transition-state theory on ωB97M-V//r²SCAN+rVV10 gives the reaction O-H* + Hf(NMe2)4 → O-Hf(NMe2)3* + HNMe2 (Hf(NMe2)4 = tetrakis(dimethylamido)hafnium) at a full inhibitor layer of iodoethane (bound by EtI → C2H5* + I*; 1.7 per nm²), less one molecule per cell, on a-HfO2 with an OH site density of 6.7 sites/nm² (A = 1.19 nm², P = 10 Pa) (remark: not checked against measurements; one patch of a glass that a learned potential made; other bonds change too; with estimated vibrations) an Arrhenius activation energy of the surface reaction starting from the adsorbed state at 250 °C of 0.47 eV, a log10 k_fwd (k_fwd in s⁻¹, adsorbed reactant) at 250 °C of 8.5, a log10 of the back-reaction rate constant in s⁻¹ at 250 °C of 4.1, an Ea for desorption of the gaseous product (Arrhenius, 250 °C) of 0.86 eV, a 250 °C desorption rate constant of the gaseous product, as log10(k/s⁻¹) of 10.9 and a log10 of the reaction probability per surface collision at 250 °C of 0.0.

transition-state theory on ωB97M-V//r²SCAN+rVV10 predicts that the reaction O-H* + Hf(NEtMe)4 → O-Hf(NEtMe)3* + HNEtMe (Hf(NEtMe)4 = tetrakis(ethylmethylamido)hafnium) at a full inhibitor layer of (dimethylamino)trimethylsilane (bound by SiMe3(NMe2) + H* → SiC3H9* + C2H7N; 2.8 per nm²) on a-SiO2 with an OH site density of 4.1 sites/nm² (A = 1.45 nm², P = 10 Pa) (remark: not checked against measurements; an unconfirmed saddle; one patch of a glass that a learned potential made; the slab has a lower form; with estimated vibrations) has an Arrhenius activation energy of the surface reaction starting from the adsorbed state at 250 °C of 1.64 eV, a log10 k_fwd (k_fwd in s⁻¹, adsorbed reactant) at 250 °C of -7.1, a log10 of the back-reaction rate constant in s⁻¹ at 250 °C of 6.7 and a log10 of the reaction probability per surface collision at 250 °C of -20.0.

transition-state theory on r²SCAN+rVV10 predicts that the reaction [C4H9O3P]H* + HfCl4 → [C4H9O3P]HfCl3* + HCl at a full inhibitor layer of butylphosphonic acid (bound by BuPO3H2 + OH* → PC4H10O3* + H2O; 5.4 per nm²), less one molecule per cell, on a-Al2O3 with an OH site density of 7.2 sites/nm² (A = 1.11 nm², P = 10 Pa) (remark: not checked against measurements; one patch of a glass that a learned potential made; the reference layer relaxed to a lower form; the slab has a lower form; with estimated vibrations) has an Arrhenius activation energy of the surface reaction starting from the adsorbed state at 250 °C of 0.67 eV, a log10 of the pre-exponential factor for the reaction from the adsorbed state in s⁻¹ at 250 °C of 13.1, a log10 k_fwd (k_fwd in s⁻¹, adsorbed reactant) at 250 °C of 6.6 and a log10 of the reaction probability per surface collision at 250 °C of -2.6.

transition-state theory on optB88-vdW//r²SCAN+rVV10 gives the reaction Ru(chd)(CO)3 → Ru(chd)(CO)2* + CO* (Ru(chd)(CO)3 = tricarbonyl(1,3-cyclohexadiene)ruthenium) on W(110) (clean surface) (A = 1.13 nm², P = 10 Pa) (remark: r2SCAN+rVV10 missed its lab check on sticking probabilities) an Arrhenius activation energy of the surface reaction starting from the adsorbed state at 250 °C of 0.37 eV, a log10 k_fwd (k_fwd in s⁻¹, adsorbed reactant) at 250 °C of 9.6, a log10 of the back-reaction rate constant in s⁻¹ at 250 °C of 7.1 and a log10 of the site-normalised forward rate (s⁻¹) at 250 °C, reverse step neglected of 4.2.